Simulation summary

surface reaction CHCHCCHCH₂CHC* + O* ⟶ CCHCH₂CHCCHC* + OH* on the Pt(111) slab / harmonic transition-state theory on r2SCAN+rVV10//rev-vdW-DF2 (remark: the same calculation in rev-vdW-DF2 missed its lab check on barriers) / log10 of the forward rate coefficient in s⁻¹ per surface site at 200 °C, for unit coverages of the reactants: -3.7 / log10 of the forward rate coefficient in s⁻¹ per surface site at 300 °C, for unit coverages of the reactants: -0.7 / log10 of the forward rate coefficient in s⁻¹ per surface site at 400 °C, for unit coverages of the reactants: 1.4 / log10(k_rev/s⁻¹) at 300 °C, per site at unit coverages: 0.9
Sn(OH)₃–OIn(OH)₂(H₂O) model cluster of an In-, Ga-, Zn- or Sn-containing oxide (e.g. IGZO, ITO) undergoing Sn–O bond cleavage by OH⁻ in water, explicit solvation by 3 extra waters, 1 molar etchant, hydrolytic mechanism / r2SCAN-D4/SMD//B3LYP-D4 (remark: this method missed its lab check; includes the metal's uptake of water; the metal may hold too few waters; forms with a further bridge, which can be much lower, were left out) / relative Gibbs energy of the post-reaction complex (25 °C, separated reactants as zero): -110.4 kJ mol⁻¹
AlH(MeCp) adsorbed on Al-terminated D023-ZrAl3(110) / optB88-vdW//rev-vdW-DF2 (remark: the same calculation in rev-vdW-DF2 missed its lab check) / formation energy (reference species: Al(s), CH₄(g), H₂(g)): 4.90 eV
amorphous-phase Ga₂O₃, O atom (bonded to 3 Ga; 3.46 Å from the defect) at an O vacancy with one H 2.6 Å away (charge -1; as H on metal; the missing O was bonded to 4 Ga; the metals nearest to the vacant site are Ga at 1.5 Å, Ga at 1.8 Å, Ga at 2.3 Å, Ga at 2.3 Å and Ga at 3.3 Å) / r2SCAN (remark: such values missed their lab check; a learned potential made the glass; metals trap two of the electrons) / ¹⁷O NMR quadrupolar coupling parameter C_Q: 5.51 MHz / asymmetry parameter η of the electric field gradient tensor: 0.55
amorphous SiO2 with 4.1 F per nm², etch step (*O)3SiF + Cl2(g) → (*O)2SiClF + *OCl (Cl2 breaking the Si-O back bond), at a site where one Si atom starts bonded to F at 1.56, O at 1.61, O at 1.62, O at 1.63 Å, 1.45 nm² cell / ωB97M-V//r2SCAN+rVV10 (remark: r2SCAN+rVV10 missed its lab check on barriers; a lower path may exist; a spin crossing wasn't calculated; one patch of a glass that a learned potential made; one site of one small amorphous model; the surface is metastable, as it has a lower form) / ΔE‡ relative to the adsorbed state: 4.03 eV / transition-state energy vs. reactants at infinite separation: 3.65 eV / transition-state energy relative to the final state, ETS − EFS: 3.34 eV / overall activation energy, taken as the largest climb from any state to a later one: 4.03 eV
cubic diamond (C), substitutional Zn dopant (ZnC), charge -1, spin 1/2, about C3v symmetry, nucleus: C with 4 C at 1.53 to 1.54 Å, 3.73 Å from the atom with the most spin, mean of 3 alike / r2SCAN on HSE06 geometries / atomic spin population (Voronoi partitioning): 0.007 electrons
3R-MoS₂ [#160], Ba replacing Mo (BaMo) / DD-RSH-CAM / E_ZPL (hole capture, initial charge -2): 0.92 eV / lattice reorganization energy λ (h⁺ capture, initial q = -2): 0.05 eV / luminescence band maximum for radiative capture of a hole by the defect with charge -2: 0.87 eV / emission FWHM at 300 K for hole capture in charge state -2: 0.12 eV
WOCl₄* dissociation to WOCl₃* + Cl* over Cl-precovered (6.4 nm⁻²), Si-terminated tetragonal WSi₂(112), in-plane cell area 1.24 nm² / rev-vdW-DF2 (remark: this method missed its lab check on clean surfaces' barriers; the layer has a lower arrangement that the search missed; the surface itself rearranges; may include a further rebuilding of the surface; the clean surface was searched harder than the layer; only an estimate, as no saddle converged; it binds differently on the clean surface; the clean surface's value is doubtful) / transition-state destabilization relative to the clean surface, both energies referenced to the gas (positive = less stable): 2.16 eV
amorphous In-Zn oxide (In:Zn = 1:2), Zn atom (bonded to 4 O; 2.87 Å from the defect) at interstitial H (charge -1; as H on metal; nearest metals Zn at 1.8 Å, In at 2.0 Å, In at 2.1 Å, Zn at 2.9 Å and Zn at 2.9 Å) / r2SCAN (remark: not checked against measurements; a learned potential made the glass; usually not the lowest form at this charge; includes a lasting rearrangement of the glass; without the cell's charged background, about 0.2 eV higher per unit of positive charge; with the core hole its sign may differ) / initial-state Zn 1s core-level binding energy shift relative to the Zn average in the defect-free film: -0.17 eV / Zn 1s binding energy shift without final-state effects, relative to the same atom in the absence of the defect: 0.05 eV
(0001) surface of fluorinated α-Al₂O₃, 10.2 F atoms/nm², reaction Al* + F* + HCOOH(g) → Al(HCOO)* + HF(g) at a top Al atom (originally bonded to 3 F and 3 O), surface: rebuilt, cell area: 1.37 nm² / rev-vdW-DF2//r2SCAN+rVV10 (remark: not checked against measurements; the surface has many rebuilt forms, and lower ones may exist) / ΔE_uptake of the ligand: -1.01 eV
antipolar orthorhombic (Pbca) HfO₂ doped with 12.5 cat.% Y, charge-compensated by oxygen vacancies on 3.12% of the O sites, Hf₂₈Y₄O₆₂ SQS supercell, one configuration, matched to the polar phase's (001) plane at 0% biaxial strain, own lowest-energy orientation / HSE06 on r2SCAN+rVV10 geometries (remark: not checked against measurements) / calculated electronic band gap (counting any defect levels): 5.47 eV
HfC [#225], Rh impurity, rich limits from the elemental reference phases or the onset of spontaneous vacancy formation, neglecting secondary compound phases / optB86b-vdW on r2SCAN geometries (remark: the same calculation in r2SCAN missed its lab check) / activation energy for C-vacancy-mediated diffusion at equilibrium under Hf-rich conditions, referenced to the most stable site: 2.87 eV / Q (V_C mechanism, equilibrium, C-rich, from the most stable site): 6.81 eV